FrLi3S2 [P-3m1, No. 164] by rSCAN → atomic volume 34 A^3/atom